Calculated properties

Calculations on a cubic YN(100)/c-BN(110) stack with r²SCAN+rVV10 with HSE06 band edges yield a valence offset (film less substrate) of 1.34 eV and a conduction offset (film less substrate) of -3.39 eV.

Calculations on a monoclinic Ga2O3(100)/P-AuBr(001) stack with r²SCAN+rVV10 with HSE06 band edges yield a valence offset (film less substrate) of -2.11 eV and a conduction offset (film less substrate) of -0.449 eV.

With r²SCAN+rVV10 with HSE06 band edges, we obtain for a monoclinic ScNbO4(110)/cubic HfO2(110) stack a valence offset (film less substrate) of -0.651 eV and a conduction offset (film less substrate) of -0.946 eV.

Calculations on a trigonal MgCl2(0001)/orthorhombic InI(001) stack with r²SCAN+rVV10 with HSE06 band edges yield a valence offset (film less substrate) of -4.12 eV and a conduction offset (film less substrate) of 1.46 eV.

Calculations on a cubic SrO(100)/tetragonal HfO2(001) stack with r²SCAN+rVV10 with HSE06 band edges yield a valence offset (film less substrate) of 2.46 eV and a conduction offset (film less substrate) of 0.928 eV.

Calculations on R-3c AlF3(01-12) on Fm-3m HfO2(110) with r²SCAN+rVV10 with HSE06 band edges yield a valence offset (film less substrate) of -7.74 eV and a conduction offset (film less substrate) of -2.42 eV.

Calculations on a TiO2(100) [P42/mnm]/trirutile MgTa2O6(100) stack with r²SCAN+rVV10 with HSE06 band edges yield a valence offset (film less substrate) of 0.283 eV and a conduction offset (film less substrate) of -0.786 eV.

Calculations on a tetragonal ZnF2(110)/orthorhombic Ca2SnO4(101) stack with r²SCAN+rVV10 with HSE06 band edges yield a valence offset (film less substrate) of -2.77 eV and a conduction offset (film less substrate) of -1.10 eV.

Calculations on a rhombohedral Ca2Pt3O8(0001)/rhombohedral RbHoO2(0001) stack with r²SCAN+rVV10 with HSE06 band edges (remark: 4f levels left out) yield a valence offset (film less substrate) of -0.0348 eV and a conduction offset (film less substrate) of -2.14 eV.

With r²SCAN+rVV10 with HSE06 band edges, we obtain for a rock-salt NaI(100)/rhombohedral Ca2AsI(10-14) stack a valence offset (film less substrate) of -2.18 eV and a conduction offset (film less substrate) of 0.188 eV.

Calculations on a rock-salt MgO(100)/cubic CdSe(100) stack, fit 3 with r²SCAN+rVV10 with HSE06 band edges yield a valence offset (film less substrate) of -1.63 eV and a conduction offset (film less substrate) of 3.67 eV.

With r²SCAN+rVV10 with HSE06 band edges, we obtain for P63/mmc YCuO2(11-22) on Fm-3m PbS(100) a valence offset (film less substrate) of -1.21 eV and a conduction offset (film less substrate) of 2.28 eV.

Calculations on a rock-salt KI(100)/rhombohedral RbLuSe2(0001) stack with r²SCAN+rVV10 with HSE06 band edges yield a valence offset (film less substrate) of -2.99 eV and a conduction offset (film less substrate) of -0.938 eV.

With r²SCAN+rVV10 with HSE06 band edges, we obtain for a cubic ZnS(110)/tetragonal SnO2(110) stack, fit 2 a valence offset (film less substrate) of 1.36 eV and a conduction offset (film less substrate) of 1.91 eV.

Calculations on a cubic ZnS(111)A/trigonal Ge2Sb2Te5(0001) stack, fit 2 with r²SCAN+rVV10 with HSE06 band edges yield a valence offset (film less substrate) of -0.946 eV and a conduction offset (film less substrate) of 2.12 eV.

Calculations on an orthorhombic Sr2Si(010)/rhombohedral Al2O3(0001) stack, fit 2 with r²SCAN+rVV10 with HSE06 band edges yield a valence offset (film less substrate) of 5.96 eV and a conduction offset (film less substrate) of -1.45 eV.

With r²SCAN+rVV10 with HSE06 band edges, we obtain for a γ-Li3PO4(101)/hexagonal GaN(0001)A stack a valence offset (film less substrate) of -2.25 eV and a conduction offset (film less substrate) of 2.51 eV.

With r²SCAN+rVV10 with HSE06 band edges, we obtain for a hexagonal ZnO(0001)A/trigonal HfSe2(0001) stack a valence offset (film less substrate) of -2.06 eV and a conduction offset (film less substrate) of -0.539 eV.

With r²SCAN+rVV10 with HSE06 band edges, we obtain for a perovskite YCrO3(110)/rhombohedral Ga2O3(10-11) stack a valence offset (film less substrate) of 1.09 eV and a conduction offset (film less substrate) of 0.886 eV.

With r²SCAN+rVV10 with HSE06 band edges, we obtain for a cubic BeSe(100)/hexagonal CdSe(11-20) stack a valence offset (film less substrate) of -0.0568 eV and a conduction offset (film less substrate) of 1.82 eV.

With r²SCAN+rVV10 with HSE06 band edges, we obtain for a cubic NaCl(110)/rhombohedral SrCN2(01-12) stack, fit 2 a valence offset (film less substrate) of -2.34 eV and a conduction offset (film less substrate) of -0.0658 eV.

Calculations on a trigonal CaSb2O6(11-20)/trigonal SrGeTeO6(0001) stack with r²SCAN+rVV10 with HSE06 band edges yield a valence offset (film less substrate) of -3.22 eV and a conduction offset (film less substrate) of -3.66 eV.

With r²SCAN+rVV10 with HSE06 band edges, we obtain for a cubic LiCl(100)/tetragonal AgYTe2(100) stack, fit 2 a valence offset (film less substrate) of -3.10 eV and a conduction offset (film less substrate) of 3.36 eV.

Calculations on a cubic CaO(100)/cubic SrTiO3(100) stack with r²SCAN+rVV10 with HSE06 band edges yield a valence offset (film less substrate) of -0.730 eV and a conduction offset (film less substrate) of 1.25 eV.

With r²SCAN+rVV10 with HSE06 band edges, we obtain for an olivine-type Ca2GeO4(100)/tetragonal Bi2O2Se(112) stack a valence offset (film less substrate) of -2.02 eV and a conduction offset (film less substrate) of 2.49 eV.

With r²SCAN+rVV10 with HSE06 band edges, we obtain for a rock-salt KF(100)/rhombohedral KBrO3(11-20) stack a valence offset (film less substrate) of -1.61 eV and a conduction offset (film less substrate) of 2.01 eV.

Calculations on R-3c ScBO3(10-11) on P63mc AlN(11-20) with r²SCAN+rVV10 with HSE06 band edges yield a valence offset (film less substrate) of -2.10 eV and a conduction offset (film less substrate) of -1.42 eV.

Calculations on an orthorhombic SrHfO3(010)/tetragonal SnO(001) stack with r²SCAN+rVV10 with HSE06 band edges yield a valence offset (film less substrate) of -2.42 eV and a conduction offset (film less substrate) of 3.08 eV.

With r²SCAN+rVV10 with HSE06 band edges, we obtain for a monoclinic TaON(111)/monoclinic ScTaO4(11-1) stack, fit 2 a valence offset (film less substrate) of 1.27 eV and a conduction offset (film less substrate) of -1.45 eV.

Calculations on a hexagonal ZnO(10-10)/zircon-type CaCrO4(110) stack with r²SCAN+rVV10 with HSE06 band edges yield a valence offset (film less substrate) of 1.48 eV and a conduction offset (film less substrate) of 0.439 eV.

With r²SCAN+rVV10 with HSE06 band edges, we obtain for P63/mmc WSe2(0001) on R-3m AgScO2(0001) a valence offset (film less substrate) of -0.321 eV and a conduction offset (film less substrate) of -2.43 eV.

Calculations on P-3m1 SrMg2Sb2(10-11) on P-3m1 SrMg2Bi2(10-11) with r²SCAN+rVV10 with HSE06 band edges yield a valence offset (film less substrate) of -0.731 eV and a conduction offset (film less substrate) of -0.000423 eV.